At the harmonic transition-state theory on RPBE//rev-vdW-DF2 level, the reaction iPr-amd* → CH3CH(CH3)NC(CH3)NC(CH3)CH3* + H* on Cu(111) (iPr-amd: N,N'-diisopropylacetamidinate) shows a log10 of the forward rate constant in s⁻¹ at 200 °C of 2.0, a log10 of the forward rate constant in s⁻¹ at 300 °C of 3.9, a log10 of the forward rate constant in s⁻¹ at 400 °C of 5.3 and a log10 kb (s⁻¹ per site, unit coverages) at 300 °C of 11.6.
According to ωB97X-D3(BJ), gaseous CH2(SiMe3)2⁺ (doublet, cation of: bis(trimethylsilyl)methane) has a shortest C–H bond length of 1.098 Å, a maximum bond length d_max(C–H) of 1.106 Å, a shortest C–Si bond length of 1.848 Å and a maximum bond length d_max(C–Si) of 1.974 Å.
At the r²SCAN+rVV10 level, the etch step (*Ge)(*GeH)2GeH + H2O(g) + NH3(g) → (*Ge)(*GeH)2Ge(OH) + H2(g) + NH3(g) (H2O replacing H, with NH3 as the proton's relay) on Ge(110) with a single hydrogen atom chemisorbed on each first-layer germanium atom (1.36 nm² cell) (remark: not checked against measurements) shows a co-adsorption energy of the two reactant molecules (negative if bound) of -0.60 eV, an energy of the separated products relative to the separated reactants of -0.05 eV, a reaction energy from separated reactants to adsorbed products of -0.35 eV and a product desorption energy (total for both gas molecules) of 0.30 eV.
At the ωB97X-D3(BJ) level, gaseous GeBr (name: bromogermylidyne radical) shows an interatomic distance d(Ge-Br) of 2.313 Å.
At the LDA level, wurtzite Al₀.₇₅Sc₀.₂₅N doped with 4.17% B on the cation sites (stress-free, one quasi-random Al34Sc12B2N48 cell, single domain) (remark: not checked against measurements) shows a stress-form piezoelectric constant (e33) of 2.52 C/m², a stress-form piezoelectric constant (e31) of -0.77 C/m², a stress-form piezoelectric constant (e15) of -0.26 C/m² and an effective thin-film piezoelectric coefficient e31,f of -2.28 C/m².
According to RPBE//rev-vdW-DF2, COH* → CO* + H* on the Si-terminated TaSi₂(10-12) surface has an activation energy from the adsorbed reactant of 0.60 eV.
According to ωB97M-V/SMD//B3LYP-D4, the reaction SiF₃(CH₃) + H₃PO₄ → CH₄ + SiF₃(OP(O)(OH)₂) in water (undissociated molecules at 1 mol/L in pure water, no explicit solvent) (remark: checked against only a few measurements) has a ΔG of reaction (25 °C) of -56.9 kJ mol⁻¹ and a ΔE_elec of reaction of -62.4 kJ mol⁻¹.
At the HISS level, a peroxide O-O dimer (self-trapped holes, defect charge +2) in amorphous In-Zn-O (1:5 In:Zn) (on atoms within a few Å of an O site at the top of the valence band, originally bonded to Zn at 1.97 Å, Zn at 1.98 Å, Zn at 2.09 Å, In at 2.10 Å, Fermi level at the conduction band minimum, against the perfect film) (remark: a learned potential made the glass; not checked against measurements, and a related check on crystals missed; one site in one model) shows a charged-state formation energy (q = +2) of 3.77 eV.
At the r²SCAN level, a Zn atom (bonded to 4 O; 2.61 Å from the defect) at interstitial H (charge -1; as a hydroxyl; nearest metals Ga at 2.4 Å, Zn at 2.6 Å, In at 3.0 Å, Ga at 3.1 Å and Zn at 3.3 Å) in amorphous phase of In-Ga-Zn-O with 1:3:2 cation stoichiometry (remark: not checked against measurements; a learned potential made the glass; metals trap two of the electrons, and in HSE06 such forms are almost never as stable as charge +1; includes a lasting rearrangement of the glass; without the cell's charged background, about 0.2 eV higher per unit of positive charge; with the core hole its sign may differ) shows a Zn 1s XPS binding energy shift (initial-state approximation) referenced to the mean of all Zn sites in the defect-free film of 0.16 eV and a defect-induced initial-state shift in the Zn 1s binding energy of the same atom of 0.24 eV.
At the r²SCAN+rVV10 level, the P21/c monoclinic phase of HfO₂ with Y dopants at 12.5% of cation sites and charge-neutralizing O vacancies at 3.12% of sites (clamped to the polar phase's (001) plane at 0% biaxial strain, in its own lowest orientation, one quasi-random Hf28Y4O62 cell) shows an average dynamical charge of Y, Born (transverse) of 3.91 e, an average dynamical charge of Hf, Born (transverse) of 5.06 e and an average dynamical charge of O, Born (transverse) of -2.54 e.
According to rev-vdW-DF2, V2C (Pbcn) has an energy above this structure for a polymorph in space group P-3m1 of 0.014 eV per atom.
At the ωB97X-D3(BJ) level, gaseous TaCl3(OEt) (name: trichloro(ethoxo)tantalum) shows a centre-to-ligand Ta–Cl distance of 2.301 Å, an interatomic distance d(Ta-O) of 1.851 Å, a smallest Cl–Ta–Cl valence angle of 100 deg, a largest angle subtended at Ta by two Cl atoms of 127 deg, a Cl-Ta-O bond angle (min.) of 101 deg and a largest ∠Cl–Ta–O of 129 deg.
At the HSE06-D3(BJ)//r²SCAN+rVV10 level, the etch step (*Si)2(*SiCl)SiCl + CF2(g) → (*Si)(*SiCl)SiCl-CF2-*Si (CF2 inserting into the Si-Si back bond) on (2×1) Si(100) with one chlorine atom chemisorbed on each atom of the surface dimers (1.18 nm² cell) (remark: not checked against measurements) shows an E_ads of the reactant (negative if bound) of -0.10 eV and a reaction energy from separated reactants to product of -1.32 eV.
According to rev-vdW-DF2, the reaction H2* + F* → HF* + H* on N/Ti-terminated TiN(100) (remark: freeing the products takes more than this barrier; DFT didn't follow the whole path; a reactant or product has no intact minimum) has a length of the breaking H-H bond at the TS of 1.11 Å, a d(H–F) at the transition state for the incipient bond of 1.15 Å, a ν‡ (magnitude of the imaginary frequency, fixed slab) of 750 cm^-1, a net adsorbate charge at the transition state from Bader analysis of -0.72 e and a zero-point energy contribution to the forward activation barrier of -0.06 eV.
At the r²SCAN level, an In atom (bonded to 6 O; 2.89 Å from the defect) at interstitial H (charge -1; as a hydroxyl; nearest metals Zn at 2.5 Å, Zn at 2.6 Å, Zn at 2.6 Å, In at 2.9 Å and In at 2.9 Å) in amorphous In-Ga-Zn oxide (In:Ga:Zn = 5:1:3) (remark: such values missed their lab check, which had only other elements; a learned potential made the glass; metals trap two of the electrons, and in HSE06 such forms are almost never as stable as charge +1; includes a lasting rearrangement of the glass) shows a ¹¹⁵In nuclear quadrupole coupling constant (C_Q) of 137 MHz and an electric field gradient asymmetry parameter of 0.39.
At the rev-vdW-DF2 level, the reaction Ru(tmm)* → Ru(CH2C(CH)CH2)* + H* on Ru/Si-terminated CsCl-type RuSi(110) (tmm: trimethylenemethane) shows a carbon-hydrogen distance in the activated complex (bond being broken) of 1.61 Å, a ν‡ (magnitude of the imaginary frequency, fixed slab) of 731 cm^-1, a net adsorbate charge at the transition state from Bader analysis of -0.90 e and a zero-point energy contribution to the forward activation barrier of -0.15 eV.
According to r²SCAN-D4//PBE0-D3(BJ), the gas-phase reaction P(OMe)3 + H2O → P(OH)(OMe)2 + MeOH (remark: not checked against measurements) has a reaction enthalpy at 298 K of 6.9 kJ mol⁻¹.
At the HSE06//r²SCAN+rVV10 level, the removal of one surface atom as HfF4(g) on hydroxylated monoclinic HfO₂(-111), with 2.3 terminal OH and 2.3 bridging OH per nm², after replacing 3.1 OH per nm² by F (1.31 nm² cell) (remark: not checked against measurements; an upper bound) shows an energy cost of removal at the easiest site found, with any ligands abstracted from the surface of 5.78 eV.
At the LAK on r²SCAN geometries level, Ge:Te (Fd-3m, [Te] = 6.8×10²⁰ cm⁻³, 1.56% of Ge sites) (periodic array of neutral dopants, at the undoped r2SCAN lattice, no spin-orbit coupling, conduction band edge taken at L) (remark: the same calculation in HSE06 missed its lab check) shows a calculated energy gap change due to doping, between the band edges of host character of -0.028 eV.
At the PBE0-D3(BJ)/SMD//B3LYP-D4 level, the aqueous cleavage of the Si-O bond of SiF3-OB(OH)3⁻ (a cluster model of borosilicate glass) by HF with H3O⁺ (3 further explicit waters, etchant at 1 mol/L, its parts already together, associative path) (remark: this method missed its lab check) shows a Δ‡G at 25 °C (greatest increase from the reactants or any preceding local minimum) of 32.5 kJ mol⁻¹ and a log10 of the Eyring rate constant per bond (s⁻¹) at 25 °C and 1 M preassociated etchant of 7.1.
According to RPBE + transition-state theory with r²SCAN vibrations, Si–vacancy pair on the W sublattice in pentatungsten trisilicide (I4/mcm, #140) (remark: the same calculation in r2SCAN missed its lab check on diffusion in compounds; a lower path may exist; an unusually large prefactor, for which the harmonic approximation is untested) has a log10 of the defect diffusion coefficient along the c axis in cm²/s at 300 °C of -25.9.
According to RPBE//rev-vdW-DF2, the (102) face of platinum monosilicide (Pnma, #62) (outer planes as cut: Pt/Si/Pt/Si at depths of 0.0/0.6/0.7/1.0 Å, axes: 5.7 × 3.6 × 6.0 Å) (remark: not checked against measurements) has a vacuum work function of 4.66 eV. As measured, PtSi (Pnma) has a work function of 4.97 eV.
According to rev-vdW-DF2, CH₂C(C)CH(ads) on Mo(111) has a nearest-neighbour C_ads–Mo_surf distance of 2.12 Å, a longest carbon-carbon bond length in the adsorbate of 1.46 Å and a d_max(C-H) within the adsorbate of 1.11 Å.
According to harmonic transition-state theory on r²SCAN+rVV10//rev-vdW-DF2, the reaction RuCp2* → Ru(cyclo[CCHCHCHCH])(Cp)* + H* on Ru(0001) precovered with 7.5 H per nm² (1.59 nm² cell) (remark: the same calculation in rev-vdW-DF2 missed its lab check on clean surfaces' barriers; any barrier to entering the layer is left out; may be too fast, as any rise to the separated fragments isn't counted) has a log10 γ (reaction probability per gas-phase collision with the surface, no blocking by the layer, 300 °C) of 0.0.